Simulation summary

YCuPdIn (space group F4̄3m, cubic) was studied in HSE06, where its elastic constant C44 equals 25.76 GPa, its Poisson's ratio (Hill average) equals 0.376, its longitudinal speed of sound in a polycrystal equals 4.001 km/s, its transverse speed of sound in a polycrystal equals 1.783 km/s and its elastic Debye temperature equals 224.6 K.
Pt₂CuGa₂ (space group P3̄m1, trigonal) was studied in PET-OMat-S (machine-learned potential), where its elastic constant C44 equals 38.14 GPa, its Poisson's ratio (Hill average) equals 0.389, its longitudinal speed of sound in a polycrystal equals 3.864 km/s, its transverse speed of sound in a polycrystal equals 1.650 km/s and its elastic Debye temperature equals 218.9 K.
SrLuZn₂Ga₂ (space group P3̄m1, trigonal) was studied in SevenNet-l3i5 (machine-learned potential), where its elastic constant C44 equals 20.71 GPa, its Poisson's ratio (Hill average) equals 0.311, its longitudinal speed of sound in a polycrystal equals 3.590 km/s, its transverse speed of sound in a polycrystal equals 1.879 km/s and its elastic Debye temperature equals 222.7 K.
Within PET-OMat-S (machine-learned potential), Sc2Ag3 (space group I4/mmm) is found to have an elastic constant C44 of 42.92 GPa and a Poisson's ratio (Hill average) of 0.330.
Within EAM (force field), Au₄Cu₃ (space group I4/mmm, tetragonal) (remark: doubtful: it relaxed to a cell whose proportions differ from the given one's by over 8%) is found to have an elastic constant C44 of 62.57 GPa, a Poisson's ratio (Hill average) of 0.395, a longitudinal speed of sound in a polycrystal of 3.476 km/s, a transverse speed of sound in a polycrystal of 1.449 km/s and an elastic Debye temperature of 198.3 K.
NaICl₂ (space group P6₃/mmc, hexagonal) was studied in PBEsol, where its elastic constant C44 equals -1.25 GPa.
Within PET-OMat-S (machine-learned potential), Ta₅Fe (space group P4/mmm, tetragonal) is found to have an elastic constant C44 of 53.93 GPa, a Poisson's ratio (Hill average) of 0.377, a longitudinal speed of sound in a polycrystal of 4.101 km/s, a transverse speed of sound in a polycrystal of 1.821 km/s and an elastic Debye temperature of 238.0 K.
Within GFN1-xTB (tight binding), GaAl₃As₃Bi (space group R3m, rhombohedral) is found to have an elastic constant C44 of 13.54 GPa, a Poisson's ratio (Hill average) of 0.381, a longitudinal speed of sound in a polycrystal of 3.712 km/s, a transverse speed of sound in a polycrystal of 1.630 km/s and an elastic Debye temperature of 185.6 K.